DFT results

We ran r²SCAN on calcite-type LuBO₃ and found that its electrons' distance to the next band at their edge is 1.43 eV, its holes' least distance to the next band, among the states near their edge is 0.39 eV, its hole mass in the lightest direction is 1.34 mₑ, its hole mass in the heaviest direction is 2.34 mₑ, its distance from the holes' edge to the other spin's is 0.00 eV and its holes' distance to the next band at their edge is 0.79 eV.
When inverse perovskite Sr₃GeO (space group Pnma) is calculated with r²SCAN+rVV10, the electrons' distance to the next band at their edge is 0.07 eV, the holes' least distance to the next band, among the states near their edge is 0.00 eV, the hole mass in the lightest direction is 0.26 mₑ, the hole mass in the heaviest direction is 0.28 mₑ, the distance from the holes' edge to the other spin's is 0.00 eV and the holes' distance to the next band at their edge is 0.02 eV.
We ran r²SCAN+rVV10 on orthorhombic InLa₃Te₆ (space group P2₁2₁2) and found that its electrons' distance to the next band at their edge is 0.14 eV, its holes' least distance to the next band, among the states near their edge is 0.00 eV, its hole mass in the lightest direction is 0.55 mₑ, its hole mass in the heaviest direction is 1.76 mₑ, its distance from the holes' edge to the other spin's is 0.00 eV and its holes' distance to the next band at their edge is 0.01 eV.
When Sc3InS6 (space group R3) is calculated with r²SCAN+rVV10, the electrons' distance to the next band at their edge is 0.82 eV, the holes' least distance to the next band, among the states near their edge is 0.00 eV, the hole mass in the lightest direction is 0.52 mₑ, the hole mass in the heaviest direction is 1.28 mₑ, the distance from the holes' edge to the other spin's is 0.00 eV and the holes' distance to the next band at their edge is 0.08 eV.
When Rb2AlF5 (space group P4/mmm) is calculated with r²SCAN, the electrons' distance to the next band at their edge is 2.65 eV, the holes' least distance to the next band, among the states near their edge is 0.21 eV, the hole mass in the lightest direction is 24.55 mₑ, the hole mass in the heaviest direction is 28.71 mₑ, the distance from the holes' edge to the other spin's is 0.00 eV and the holes' distance to the next band at their edge is 0.25 eV.
We ran r²SCAN+rVV10 on Ba5In4Sb6 (space group Pmmn) and found that its electrons' distance to the next band at their edge is 0.02 eV, its holes' least distance to the next band, among the states near their edge is 0.34 eV, its hole mass in the lightest direction is 0.41 mₑ, its hole mass in the heaviest direction is 0.63 mₑ, its distance from the holes' edge to the other spin's is 0.00 eV and its holes' distance to the next band at their edge is 0.53 eV.
When orthorhombic Mg₂GeSiN₄ (space group Pmn2₁) is calculated with r²SCAN, the electrons' distance to the next band at their edge is 1.79 eV, the holes' least distance to the next band, among the states near their edge is 0.15 eV, the hole mass in the lightest direction is 0.62 mₑ, the distance from the holes' edge to the other spin's is 0.00 eV and the holes' distance to the next band at their edge is 0.23 eV.
We ran r²SCAN on cubic In₅Sc₃O₁₂ (space group Ia3̄d) and found that its electrons' distance to the next band at their edge is 1.59 eV, its holes' least distance to the next band, among the states near their edge is 0.00 eV, its hole mass in the lightest direction is 3.71 mₑ, its hole mass in the heaviest direction is 3.71 mₑ, its distance from the holes' edge to the other spin's is 0.00 eV and its holes' distance to the next band at their edge is 0.00 eV.
When Ag2ZnGeS4 (space group I-42m) is calculated with r²SCAN+rVV10, the electrons' distance to the next band at their edge is 1.96 eV, the holes' least distance to the next band, among the states near their edge is 0.00 eV, the hole mass in the lightest direction is 0.79 mₑ, the hole mass in the heaviest direction is 1.08 mₑ, the distance from the holes' edge to the other spin's is 0.00 eV and the holes' distance to the next band at their edge is 0.00 eV.
When orthorhombic HgCsI₃ (space group Pmma) is calculated with r²SCAN+rVV10, the electrons' distance to the next band at their edge is 0.33 eV, the holes' least distance to the next band, among the states near their edge is 0.00 eV, the hole mass in the lightest direction is 2.43 mₑ, the hole mass in the heaviest direction is 5.35 mₑ, the distance from the holes' edge to the other spin's is 0.00 eV and the holes' distance to the next band at their edge is 0.05 eV.
When tetragonal ZnLi₂SiTe₄ (space group I4̄) is calculated with r²SCAN+rVV10, the electrons' distance to the next band at their edge is 0.97 eV, the holes' least distance to the next band, among the states near their edge is 0.12 eV, the hole mass in the lightest direction is 0.49 mₑ, the hole mass in the heaviest direction is 0.70 mₑ, the distance from the holes' edge to the other spin's is 0.00 eV and the holes' distance to the next band at their edge is 0.19 eV.
When Li2TeCl6 (space group P-31m) is calculated with r²SCAN+rVV10, the electrons' distance to the next band at their edge is 0.27 eV, the holes' least distance to the next band, among the states near their edge is 1.09 eV, the hole mass in the lightest direction is 1.17 mₑ, the hole mass in the heaviest direction is 2.35 mₑ, the distance from the holes' edge to the other spin's is 0.00 eV and the holes' distance to the next band at their edge is 1.21 eV.